Calculated properties

Co2Al9 [#14]
functional: r²SCAN
electric field gradient (EFG) Vzz at cobalt nuclei: 1.33 ×10²¹ V/m²
EFG asymmetry parameter η at the Co site: 0.87
Co NQCC (absolute value): 13.5 MHz
maximum cobalt nuclear quadrupole resonance (NQR) frequency: 2.65 MHz

YMnGa2 [#63]
functional: r²SCAN
electric field gradient (EFG) Vzz at yttrium nuclei: -0.68 ×10²¹ V/m²
EFG asymmetry parameter η at the Y site: 0.41
electric field gradient (EFG) Vzz at manganese nuclei: 1.71 ×10²¹ V/m²
EFG asymmetry parameter η at the Mn site: 0.97
Mn NQCC (absolute value): 13.6 MHz
maximum manganese nuclear quadrupole resonance (NQR) frequency: 3.61 MHz

ordered RuTe1.5Se0.5 [#6]
functional: r2SCAN+rVV10
electric field gradient (EFG) Vzz at selenium nuclei: -13.3 ×10²¹ V/m²
EFG asymmetry parameter η at the Se site: 0.55

Y2RuIrGa4 [#38]
functional: r²SCAN
electric field gradient (EFG) Vzz at ruthenium nuclei: -2.72 ×10²¹ V/m²
EFG asymmetry parameter η at the Ru site: 0.67
Ru NQCC (absolute value): 30.2 MHz
maximum ruthenium nuclear quadrupole resonance (NQR) frequency: 8.44 MHz

BiPd2Se3 [#164]
functional: r²SCAN
electric field gradient (EFG) Vzz at bismuth nuclei: -1.40 ×10²¹ V/m²
EFG asymmetry parameter η at the Bi site: 0.00
Bi NQCC (absolute value): 14.2 MHz
maximum bismuth nuclear quadrupole resonance (NQR) frequency: 2.37 MHz
electric field gradient (EFG) Vzz at selenium nuclei: -6.35 ×10²¹ V/m²
EFG asymmetry parameter η at the Se site: 0.27

SrAgVO4 [P21/m]
functional: r²SCAN
electric field gradient (EFG) Vzz at silver nuclei: -4.92 ×10²¹ V/m²
EFG asymmetry parameter η at the Ag site: 0.00
electric field gradient (EFG) Vzz at strontium nuclei: -8.01 ×10²¹ V/m²
EFG asymmetry parameter η at the Sr site: 0.69
Sr NQCC (absolute value): 59.1 MHz
maximum strontium nuclear quadrupole resonance (NQR) frequency: 9.46 MHz

Y2AsTe [#194]
functional: r2SCAN+rVV10
electric field gradient (EFG) Vzz at tellurium nuclei: 3.79 ×10²¹ V/m²
EFG asymmetry parameter η at the Te site: 0.00

SrSnN2 [#122]
functional: r²SCAN
electric field gradient (EFG) Vzz at strontium nuclei: 10.6 ×10²¹ V/m²
EFG asymmetry parameter η at the Sr site: 0.00
Sr NQCC (absolute value): 78.1 MHz
maximum strontium nuclear quadrupole resonance (NQR) frequency: 13.0 MHz
electric field gradient (EFG) Vzz at tin nuclei: 8.43 ×10²¹ V/m²
EFG asymmetry parameter η at the Sn site: 0.00

Y2MnFe2 [#59]
functional: r²SCAN
electric field gradient (EFG) Vzz at iron nuclei: -5.08 ×10²¹ V/m²
EFG asymmetry parameter η at the Fe site: 0.45

TlInZrCl6 [#163]
functional: r2SCAN+rVV10
electric field gradient (EFG) Vzz at thallium nuclei: 5.71 ×10²¹ V/m²
EFG asymmetry parameter η at the Tl site: 0.00
electric field gradient (EFG) Vzz at indium nuclei: 2.45 ×10²¹ V/m²
EFG asymmetry parameter η at the In site: 0.00
In NQCC (absolute value): 45.8 MHz
maximum indium nuclear quadrupole resonance (NQR) frequency: 7.63 MHz

CsAgNpBr5 [#15]
functional: r2SCAN+U
electric field gradient (EFG) Vzz at cesium nuclei: 5.95 ×10²¹ V/m²
EFG asymmetry parameter η at the Cs site: 0.47
Cs NQCC (absolute value): 0.494 MHz
maximum cesium nuclear quadrupole resonance (NQR) frequency: 0.103 MHz
electric field gradient (EFG) Vzz at silver nuclei: -2.98 ×10²¹ V/m²
EFG asymmetry parameter η at the Ag site: 0.54

W4Mo5Cr [#123]
functional: r²SCAN
electric field gradient (EFG) Vzz at chromium nuclei: -1.42 ×10²¹ V/m²
EFG asymmetry parameter η at the Cr site: 0.00
Cr NQCC (absolute value): 5.15 MHz
maximum chromium nuclear quadrupole resonance (NQR) frequency: 2.57 MHz

V8Cr2Mn [#12]
functional: r²SCAN
electric field gradient (EFG) Vzz at chromium nuclei: -0.49 ×10²¹ V/m²
EFG asymmetry parameter η at the Cr site: 0.98
Cr NQCC (absolute value): 1.77 MHz
maximum chromium nuclear quadrupole resonance (NQR) frequency: 1.01 MHz
electric field gradient (EFG) Vzz at manganese nuclei: 0.37 ×10²¹ V/m²
EFG asymmetry parameter η at the Mn site: 0.81

Ca2AlSi [#11]
functional: r²SCAN
electric field gradient (EFG) Vzz at aluminum nuclei: -0.69 ×10²¹ V/m²
EFG asymmetry parameter η at the Al site: 0.51
Al NQCC (absolute value): 2.44 MHz
maximum aluminum nuclear quadrupole resonance (NQR) frequency: 0.701 MHz
electric field gradient (EFG) Vzz at silicon nuclei: 0.75 ×10²¹ V/m²
EFG asymmetry parameter η at the Si site: 0.22

TiNi4Rh [#216]
functional: r²SCAN
electric field gradient (EFG) Vzz at titanium nuclei: 0.00 ×10²¹ V/m²
electric field gradient (EFG) Vzz at nickel nuclei: 0.93 ×10²¹ V/m²
EFG asymmetry parameter η at the Ni site: 0.00
Ni NQCC (absolute value): 3.65 MHz
maximum nickel nuclear quadrupole resonance (NQR) frequency: 1.82 MHz
electric field gradient (EFG) Vzz at rhodium nuclei: 0.00 ×10²¹ V/m²

Sr5Mg4Zn [P4/mmm]
functional: r²SCAN
electric field gradient (EFG) Vzz at zinc nuclei: -0.07 ×10²¹ V/m²
EFG asymmetry parameter η at the Zn site: 0.00
Zn NQCC (absolute value): 0.204 MHz
maximum zinc nuclear quadrupole resonance (NQR) frequency: 0.061 MHz

Li3CmBi2 [#164]
functional: r²SCAN
electric field gradient (EFG) Vzz at bismuth nuclei: 3.38 ×10²¹ V/m²
EFG asymmetry parameter η at the Bi site: 0.00
Bi NQCC (absolute value): 34.5 MHz
maximum bismuth nuclear quadrupole resonance (NQR) frequency: 5.75 MHz

Ti2MnPtSb2 [R3m]
functional: r²SCAN
electric field gradient (EFG) Vzz at manganese nuclei: 0.02 ×10²¹ V/m²

SrCaBiCmO6 [#2]
functional: r²SCAN
electric field gradient (EFG) Vzz at strontium nuclei: -4.56 ×10²¹ V/m²
EFG asymmetry parameter η at the Sr site: 0.29
Sr NQCC (absolute value): 33.6 MHz
maximum strontium nuclear quadrupole resonance (NQR) frequency: 5.56 MHz
electric field gradient (EFG) Vzz at calcium nuclei: -3.63 ×10²¹ V/m²
EFG asymmetry parameter η at the Ca site: 0.34

La3Pd3Cu2 [Cmcm]
functional: r²SCAN
electric field gradient (EFG) Vzz at copper nuclei: 5.15 ×10²¹ V/m²
EFG asymmetry parameter η at the Cu site: 0.16
Cu NQCC (absolute value): 27.4 MHz
maximum copper nuclear quadrupole resonance (NQR) frequency: 13.8 MHz

BaIn6 [#125]
functional: r²SCAN
electric field gradient (EFG) Vzz at barium nuclei: -1.15 ×10²¹ V/m²
EFG asymmetry parameter η at the Ba site: 0.00
Ba NQCC (absolute value): 6.56 MHz
maximum barium nuclear quadrupole resonance (NQR) frequency: 3.28 MHz

Ca3ScSn12 [P4/mmm]
functional: r²SCAN
electric field gradient (EFG) Vzz at scandium nuclei: -0.72 ×10²¹ V/m²
EFG asymmetry parameter η at the Sc site: 0.00
Sc NQCC (absolute value): 3.83 MHz
maximum scandium nuclear quadrupole resonance (NQR) frequency: 0.820 MHz

LaMg3Cu [P21/m]
functional: r²SCAN
electric field gradient (EFG) Vzz at lanthanum nuclei: -2.54 ×10²¹ V/m²
EFG asymmetry parameter η at the La site: 0.90
La NQCC (absolute value): 12.6 MHz
maximum lanthanum nuclear quadrupole resonance (NQR) frequency: 2.47 MHz
electric field gradient (EFG) Vzz at copper nuclei: 2.88 ×10²¹ V/m²
EFG asymmetry parameter η at the Cu site: 0.92

Ca2CoRhN2 [#47]
functional: r²SCAN
electric field gradient (EFG) Vzz at calcium nuclei: 1.75 ×10²¹ V/m²
EFG asymmetry parameter η at the Ca site: 0.58
Ca NQCC (absolute value): 1.72 MHz
maximum calcium nuclear quadrupole resonance (NQR) frequency: 0.356 MHz
electric field gradient (EFG) Vzz at cobalt nuclei: -1.74 ×10²¹ V/m²
EFG asymmetry parameter η at the Co site: 0.19

actinium oxyfluoride (AcOF) [#166]
functional: r²SCAN
electric field gradient (EFG) Vzz at fluorine nuclei: 0.49 ×10²¹ V/m²
EFG asymmetry parameter η at the F site: 0.00

Cu2TeBr [P4mm]
functional: r2SCAN+rVV10
electric field gradient (EFG) Vzz at copper nuclei: -0.69 ×10²¹ V/m²
EFG asymmetry parameter η at the Cu site: 0.12
Cu NQCC (absolute value): 3.70 MHz
maximum copper nuclear quadrupole resonance (NQR) frequency: 1.85 MHz
electric field gradient (EFG) Vzz at tellurium nuclei: -18.9 ×10²¹ V/m²
EFG asymmetry parameter η at the Te site: 0.00

Ta5Nb2 [#139]
functional: r²SCAN
electric field gradient (EFG) Vzz at niobium nuclei: -1.23 ×10²¹ V/m²
EFG asymmetry parameter η at the Nb site: 0.00
Nb NQCC (absolute value): 9.55 MHz
maximum niobium nuclear quadrupole resonance (NQR) frequency: 1.59 MHz

LaPdP [#187]
functional: r²SCAN
electric field gradient (EFG) Vzz at lanthanum nuclei: -3.92 ×10²¹ V/m²
EFG asymmetry parameter η at the La site: 0.00
La NQCC (absolute value): 19.5 MHz
maximum lanthanum nuclear quadrupole resonance (NQR) frequency: 4.18 MHz
electric field gradient (EFG) Vzz at phosphorus nuclei: -4.02 ×10²¹ V/m²
EFG asymmetry parameter η at the P site: 0.00

C14H16N2S [#2]
functional: r2SCAN+rVV10
electric field gradient (EFG) Vzz at sulfur nuclei: 17.3 ×10²¹ V/m²
EFG asymmetry parameter η at the S site: 0.85
S NQCC (absolute value): 29.0 MHz
maximum sulfur nuclear quadrupole resonance (NQR) frequency: 16.2 MHz

InCr2VO6 [#146]
functional: r2SCAN+U
electric field gradient (EFG) Vzz at indium nuclei: 7.66 ×10²¹ V/m²
EFG asymmetry parameter η at the In site: 0.00
In NQCC (absolute value): 143 MHz
maximum indium nuclear quadrupole resonance (NQR) frequency: 23.8 MHz
electric field gradient (EFG) Vzz at vanadium nuclei: 8.75 ×10²¹ V/m²
EFG asymmetry parameter η at the V site: 0.00

MgZr2Rh [P4mm]
functional: r²SCAN
electric field gradient (EFG) Vzz at magnesium nuclei: -0.21 ×10²¹ V/m²
EFG asymmetry parameter η at the Mg site: 0.00
Mg NQCC (absolute value): 1.03 MHz
maximum magnesium nuclear quadrupole resonance (NQR) frequency: 0.310 MHz
electric field gradient (EFG) Vzz at rhodium nuclei: -3.74 ×10²¹ V/m²
EFG asymmetry parameter η at the Rh site: 0.00

Sr3CaPd [#12]
functional: r²SCAN
electric field gradient (EFG) Vzz at calcium nuclei: -3.85 ×10²¹ V/m²
EFG asymmetry parameter η at the Ca site: 0.08
Ca NQCC (absolute value): 3.80 MHz
maximum calcium nuclear quadrupole resonance (NQR) frequency: 0.813 MHz
electric field gradient (EFG) Vzz at palladium nuclei: -0.87 ×10²¹ V/m²
EFG asymmetry parameter η at the Pd site: 0.59